Calculated properties

At the MS0 level, an antimony dopant on a tellurium site in Sr2TeI2 (P-3m1) (1 in 7) shows a total spin moment ms of the cell of 1.003 μ_B and a max. atomic spin moment ms of 0.257 μ_B.